1. Ba2Zn2In (space group Immm): DFT-r2SCAN wavelength of the reflectance dip 450 nm, reflectance R(λ_dip) 45 %